{"formula": "reaction AlH3(N(CH3)3)* → AlH2(N(CH3)3)* + H* on Al-terminated RuAl(100) precovered with 22.3 Ru per nm²", "case": "1.07 nm² surface supercell", "xc": "harmonic transition-state theory on optB88-vdW//rev-vdW-DF2", "remark": "the same calculation in rev-vdW-DF2 missed its lab check on clean surfaces' barriers; the layer is metastable; may be too fast, as any rise to the separated fragments isn't counted", "log10 of the reaction probability per collision from the gas (300 °C)": 0.0}
{"formula": "TiSi(210) surface reaction SiBrI3* → SiI3* + Br* (Si-terminated slab, cell edges b < c < a)", "xc": "harmonic transition-state theory on r²SCAN+rVV10//rev-vdW-DF2", "remark": "the same calculation in rev-vdW-DF2 missed its lab check on barriers; it probably has a faster way to split; no saddle was found on the path", "log10 of the reaction probability per collision from the gas (300 °C)": 0.0}
{"formula": "loss of one H atom from adsorbed (CH3)2NNH2 to the Ir(111) surface, leaving CH3N(CH2)NH2* and H*, at a fluorine precoverage of 11.6 atoms per nm²", "case": "1.03 nm² surface supercell", "xc": "harmonic transition-state theory on optB88-vdW//rev-vdW-DF2", "remark": "the same calculation in rev-vdW-DF2 missed its lab check on clean surfaces' barriers; any barrier to entering the layer is left out; may be too fast, as any rise to the separated fragments isn't counted", "log10 of the reaction probability per collision from the gas (300 °C, if the layer doesn't block it)": 0.0}
{"formula": "SiCl2I2* dissociation to SiClI2* + Cl* on Si-terminated PtSi(011) (cell axes ordered b < a < c)", "xc": "harmonic transition-state theory on rev-vdW-DF2", "remark": "this method missed its lab check on barriers; further bonds break past the saddle", "log10 of the reaction probability per collision from the gas (300 °C)": -2.0}
{"formula": "loss of one H atom from adsorbed Si2H6 to the Mo(110) surface, leaving SiH3SiH2* and H*, at a fluorine precoverage of 7.1 atoms per nm²", "case": "1.12 nm² surface supercell", "xc": "harmonic transition-state theory on r²SCAN+rVV10//rev-vdW-DF2", "remark": "the same calculation in rev-vdW-DF2 missed its lab check on clean surfaces' barriers; the barrier may be far too high, as the path may not begin at the reactant's lowest pose; the layer rearranges into a higher form than its reference, and a lower one may exist", "log10 of the reaction probability per collision from the gas (300 °C, if the layer doesn't block it)": 0.0}
{"formula": "loss of one H atom from adsorbed Si2H6 to the Rh(111) surface, leaving SiH3SiH2* and H*, at a chlorine precoverage of 4.0 atoms per nm²", "case": "1.01 nm² surface supercell", "xc": "harmonic transition-state theory on optB88-vdW//rev-vdW-DF2", "remark": "the same calculation in rev-vdW-DF2 missed its lab check on clean surfaces' barriers; any barrier to entering the layer is left out; the saddle is mainly another motion than the bond's breaking", "log10 of the reaction probability per collision from the gas (300 °C, if the layer doesn't block it)": 0.0}
{"formula": "reaction SiH2Cl2* → SiH2Cl* + Cl* on Si-terminated C54-TiSi2(111) precovered with 10.3 Cl per nm²", "case": "1.36 nm² surface supercell", "xc": "harmonic transition-state theory on RPBE//rev-vdW-DF2", "remark": "the layer has a lower arrangement that the search missed; the surface itself rearranges; counts from the reactant's rearranged layer; may include a further rebuilding of the surface; only an estimate, as no saddle converged", "log10 of the reaction probability per collision from the gas (300 °C, if the layer doesn't block it)": -42.8}
{"formula": "reaction Mo(N(CH3)2)4* → Mo(N(CH3)2)3* + N(CH3)2* on Si-terminated tetragonal MoSi2(112) precovered with 15.7 Si per nm²", "case": "1.65 nm² surface supercell", "xc": "harmonic transition-state theory on r²SCAN+rVV10//rev-vdW-DF2", "remark": "the same calculation in rev-vdW-DF2 missed its lab check on clean surfaces' barriers; the barrier may be too high, as the path starts above the reactants' lowest state; the search may have missed a lower arrangement of the layer; the layer is metastable", "log10 of the reaction probability per collision from the gas (300 °C)": 0.0}
{"formula": "reaction Ru(EtCp)(dmpd)* → Ru(CH3C(CH)CHC(CH2)CH3)(EtCp)* + H* on Ru(0001) precovered with 0.6 dmpd per nm²", "case": "1.59 nm² cell, dmpd: 2,4-dimethylpentadienyl", "xc": "harmonic transition-state theory on rev-vdW-DF2", "remark": "this method missed its lab check on clean surfaces' barriers; any barrier to entering the layer is left out; may be too fast, as any rise to the separated fragments isn't counted", "log10 of the reaction probability per collision from the gas (300 °C, if the layer doesn't block it)": 0.0}
{"formula": "decomposition of chemisorbed or physisorbed AlH3 to surface-bound AlH2 and H on Al/Ir-terminated IrAl(110)", "xc": "harmonic transition-state theory on optB88-vdW//rev-vdW-DF2", "remark": "the same calculation in rev-vdW-DF2 missed its lab check on barriers", "log10 of the reaction probability per collision from the gas (300 °C)": 0.0}
{"formula": "formation of CHC* and H* from C2H2* on the Al/Ni-terminated NiAl(110) slab with I preadsorbed at an areal density of 3.2 nm⁻²", "case": "0.94 nm² surface supercell", "xc": "harmonic transition-state theory on RPBE//rev-vdW-DF2", "remark": "the barrier may be too high, as the path starts above the reactants' lowest state; any barrier to entering the layer is left out", "log10 of the reaction probability per collision from the gas (300 °C, if the layer doesn't block it)": -4.0}
{"formula": "reaction Al(CH3CH(CH2)CH3)3* → Al(CH3CH(CH2)CH3)2* + CH3CH(CH2)CH3* on Al-terminated θ-CuAl2(001) precovered with 2.7 CH3CH(CH2)CH3 per nm²", "case": "1.83 nm² surface supercell", "xc": "harmonic transition-state theory on optB88-vdW//rev-vdW-DF2", "remark": "the same calculation in rev-vdW-DF2 missed its lab check on clean surfaces' barriers; the layer rearranges into a higher form than its reference, and a lower one may exist; the search may have missed a lower arrangement of the layer; no saddle, as the path falls straight to the products; may be too fast, as any rise to the separated fragments isn't counted", "log10 of the reaction probability per collision from the gas (300 °C, if the layer doesn't block it)": 0.0}
{"formula": "Si2H6(a) → SiH3SiH2(a) + H(a) on the (110) face of CsCl-prototype RuSi terminated by both Ru and Si", "xc": "harmonic transition-state theory on r²SCAN+rVV10//rev-vdW-DF2", "remark": "the same calculation in rev-vdW-DF2 missed its lab check on barriers; it probably has a faster way to split", "log10 of the reaction probability per collision from the gas (300 °C)": 0.0}
{"formula": "splitting of surface-bound H2O into adsorbed OH and one hydrogen adatom on the silicon-terminated (111) face of CoSi2 precovered with 10.8 oxygen atoms per square nanometer", "case": "1.12 nm² surface supercell", "xc": "harmonic transition-state theory on optB88-vdW//rev-vdW-DF2", "remark": "the same calculation in rev-vdW-DF2 missed its lab check on clean surfaces' barriers; the layer has a lower arrangement that the search missed; the barrier may be too high, as the path starts above the reactants' lowest state; the surface itself rearranges; counts from the reactant's rearranged layer; the top may be too high, as its layer is in a higher form than the reactant's; may include a further rebuilding of the surface; may be too fast, as any rise to the separated fragments isn't counted", "log10 of the reaction probability per collision from the gas (300 °C, if the layer doesn't block it)": -10.5}